Cs1 Li1 Mn1 Te2 (I-4m2), neutral Mn self-interstitial, 45-atom cell by TASK (remark: not the ground state) -> net spin moment of the cell 48 μB, largest spin moment on one atom 4.526 μB
Na3InP2O8 (C2/m), neutral Na vacancy (6-fold site), 42-atom cell by LDA (remark: doubtful) -> net spin moment of the cell 0.319 μB, largest spin moment on one atom 0.041 μB
Fe1 Ni1 O4 Sn1 (Imma), neutral Ni-on-Sn antisite defect, 28-atom cell by optPBE-vdW (remark: doubtful: the run may have ended in a false, metastable or unconverged electronic or spin state) -> net spin moment of the cell 12 μB
α-UH2O4, Nb incorporated on the U sublattice, 1 in 8 by PBEsol+U+D3(BJ)-ATM -> net spin moment of the cell 0.985 μB, largest spin moment on one atom 0.123 μB
Ba2 Nb2 O7 (P21), Sc incorporated on the Ba sublattice (12-fold site), 1 in 8 by RS-DDH (remark: doubtful) -> net spin moment of the cell 0.000 μB, largest spin moment on one atom 0.000 μB
Ba2 La1 O6 Ta1 (R-3), Sn incorporated on the La sublattice, 1 in 4 by r²SCAN+D3(BJ)-ATM (remark: doubtful) -> net spin moment of the cell 0.408 μB, largest spin moment on one atom 0.110 μB
Bi1 Na1 O6 Ti2 (P4mm), neutral vacancy on the Na sublattice, 40-atom cell by DD-RSH-CAM (remark: doubtful) -> net spin moment of the cell 0.250 μB, largest spin moment on one atom 0.057 μB
Cu2 O4 Sc1 Y1 (P-3m1), Zn incorporated on the Cu sublattice, 1 in 8 by r²SCAN -> net spin moment of the cell 0.947 μB, largest spin moment on one atom 0.174 μB